We ran r²SCAN on Fe2NiSi (I4/mmm, No. 139) and found that its interband ε2 at 3 eV is 13 and its interband ε2 at 5 eV is 7.7.
We ran r²SCAN on Sc4RhPd2Ag (R-3m, No. 166) and found that its interband ε2 at 0.5 eV is 80, its interband ε2 at 0.75 eV is 33, its interband ε2 at 1 eV is 26, its interband ε2 at 1.25 eV is 13, its interband ε2 at 1.5 eV is 8.2 and its interband ε2 at 2 eV is 7.3.